According to DFT (PBE), a neutral Cu-on-In antisite in delafossite CuInO2 (R-3m) (under -2% of biaxial strain in the (0001) plane, 28-atom cell) has a mean radial shift ⟨Δr⟩ of the defect's first neighbours (negative if inward) of -0.077 Å and a displacement d_max of the most displaced host atom of 0.083 Å.

According to DFT (PBE), a neutral Ge vacancy (4-fold site) in ordered Ge2Sn0.5Si0.5N4 (R3m) (supercell size: 28 atoms) has a mean radial shift ⟨Δr⟩ of the defect's first neighbours (negative if inward) of 0.138 Å and a displacement d_max of the most displaced host atom of 0.231 Å.

At the DFT (PBEsol) level, a neutral Ge vacancy (site 1 of 3) in ordered WGe0.75Si1.25 (Cm) (supercell size: 36 atoms) shows a mean radial shift ⟨Δr⟩ of the defect's first neighbours (negative if inward) of -0.058 Å and a displacement d_max of the most displaced host atom of 0.225 Å.

According to DFT (PBEsol), a neutral O vacancy (3-fold site) in YNbO4 (yttrium niobate) (P2/c) (supercell size: 24 atoms) (remark: doubtful: the result may have an error that comes from the set-up or the analysis) has a mean radial shift ⟨Δr⟩ of the defect's first neighbours (negative if inward) of -0.143 Å.

At the DFT (PBEsol) level, a neutral F vacancy (site 3 of 4) in Mg3NiF8 (P2/m) (supercell size: 24 atoms) shows a mean radial shift ⟨Δr⟩ of the defect's first neighbours (negative if inward) of 0.006 Å and a displacement d_max of the most displaced host atom of 0.121 Å.

At the PBE+D3(BJ) level, neutral antisite Se on the S sublattice in ordered In0.25Ga0.75Se0.75S0.25 (P3m1) (supercell size: 32 atoms) shows a mean radial shift ⟨Δr⟩ of the defect's first neighbours (negative if inward) of 0.041 Å and a displacement d_max of the most displaced host atom of 0.041 Å.

According to DFT (PBEsol), a neutral Sr vacancy in Sr2GaVO6 (Fm-3m) (supercell size: 40 atoms) has a mean radial shift ⟨Δr⟩ of the defect's first neighbours (negative if inward) of 0.042 Å and a displacement d_max of the most displaced host atom of 0.108 Å.

According to DFT (PBE), a neutral Ge vacancy (site 6 of 6) in SnPbSi4Ge6 (Pm) (supercell size: 24 atoms) has a mean radial shift ⟨Δr⟩ of the defect's first neighbours (negative if inward) of -0.276 Å and a displacement d_max of the most displaced host atom of 0.640 Å.

According to DFT (PBE), a neutral O vacancy (next to 4 Mg) in ordered Mg0.4Cd0.2Zn0.4O (Cm) (supercell size: 30 atoms) has a mean radial shift ⟨Δr⟩ of the defect's first neighbours (negative if inward) of 0.071 Å and a displacement d_max of the most displaced host atom of 0.076 Å.

At the DFT (r2SCAN) level, a neutral O vacancy (next to 2 Mg and 2 Zn) in ordered Mg0.25Zn0.75O (Pmm2) (supercell size: 32 atoms) shows a mean radial shift ⟨Δr⟩ of the defect's first neighbours (negative if inward) of -0.105 Å and a displacement d_max of the most displaced host atom of 0.264 Å.

According to DFT (PBEsol), neutral antisite Al on the Si sublattice in Ti5AlSiC3 (R3m) (supercell size: 40 atoms) has a mean radial shift ⟨Δr⟩ of the defect's first neighbours (negative if inward) of 0.045 Å and a displacement d_max of the most displaced host atom of 0.054 Å.

According to DFT (PBEsol), a neutral Cr vacancy (site 2 of 3) in Cr2S3 (chromium(III) sulfide) (R-3) (supercell size: 30 atoms) has a mean radial shift ⟨Δr⟩ of the defect's first neighbours (negative if inward) of -0.011 Å and a displacement d_max of the most displaced host atom of 0.089 Å.

According to rev-vdW-DF2, a neutral Cl vacancy (next to 2 Ni) in NiSnO2Cl2 (Pmm2) (supercell size: 24 atoms) has a mean radial shift ⟨Δr⟩ of the defect's first neighbours (negative if inward) of 0.003 Å and a displacement d_max of the most displaced host atom of 0.185 Å.

At the DFT (PBEsol) level, neutral antisite Ga on the Al sublattice (site 1 of 3) in ordered Ga0.25Al0.75N (P3m1) (supercell size: 32 atoms) shows a mean radial shift ⟨Δr⟩ of the defect's first neighbours (negative if inward) of 0.042 Å and a displacement d_max of the most displaced host atom of 0.053 Å.

According to DFT (PBEsol), a neutral Ti vacancy in TiSi (titanium monosilicide) (Cmmm) (32-atom supercell at +0.8% (010) epitaxial strain) has a mean radial shift ⟨Δr⟩ of the defect's first neighbours (negative if inward) of -0.062 Å and a displacement d_max of the most displaced host atom of 0.155 Å.

According to PBE+D3(BJ), a neutral Te vacancy (site 2 of 4) in ordered W0.5Mo0.5Te2 (P21/m) (supercell size: 24 atoms) has a mean radial shift ⟨Δr⟩ of the defect's first neighbours (negative if inward) of 0.107 Å and a displacement d_max of the most displaced host atom of 0.137 Å.

At the DFT-LDA level, a neutral Pt vacancy in NiAs-type platinum monobismuthide (supercell size: 32 atoms) shows a mean radial shift ⟨Δr⟩ of the defect's first neighbours (negative if inward) of -0.046 Å and a displacement d_max of the most displaced host atom of 0.065 Å.

At the DFT (PBEsol) level, a neutral B vacancy in wurtzite boron arsenide (P63mc) (supercell size: 36 atoms) shows a mean radial shift ⟨Δr⟩ of the defect's first neighbours (negative if inward) of -0.037 Å and a displacement d_max of the most displaced host atom of 0.084 Å.

According to DFT (PBE), a neutral Cs vacancy in CsCl-type CsH (Pm-3m) (32-atom cell) has a mean radial shift ⟨Δr⟩ of the defect's first neighbours (negative if inward) of 0.142 Å and a displacement d_max of the most displaced host atom of 0.387 Å.

At the PBE+D3(BJ) level, a neutral S vacancy in Ti2ZrSSe5 (P3m1) (supercell size: 36 atoms) shows a mean radial shift ⟨Δr⟩ of the defect's first neighbours (negative if inward) of 0.019 Å and a displacement d_max of the most displaced host atom of 0.038 Å.

According to DFT (PBE), a neutral Ga vacancy in InGaAlP3 (Cm) (36-atom cell) has a mean radial shift ⟨Δr⟩ of the defect's first neighbours (negative if inward) of -0.074 Å and a displacement d_max of the most displaced host atom of 0.196 Å.

At the DFT (r2SCAN) level, a neutral Si vacancy (next to 2 Pd, 4 Pt and 2 Si) in Pt3PdGeSi3 (Pm) (supercell size: 32 atoms) shows a mean radial shift ⟨Δr⟩ of the defect's first neighbours (negative if inward) of 0.019 Å and a displacement d_max of the most displaced host atom of 0.138 Å.

According to DFT (PBEsol), a neutral B-on-Sb antisite in In2BSbAs2 (Cm) (30-atom cell) has a mean radial shift ⟨Δr⟩ of the defect's first neighbours (negative if inward) of -0.523 Å and a displacement d_max of the most displaced host atom of 0.806 Å.

According to DFT-LDA, a neutral Ge vacancy (next to 4 Pd, 2 Pt and 2 Si) in PtPdGeSi (Pm) (32-atom cell) has a mean radial shift ⟨Δr⟩ of the defect's first neighbours (negative if inward) of -0.019 Å and a displacement d_max of the most displaced host atom of 0.092 Å.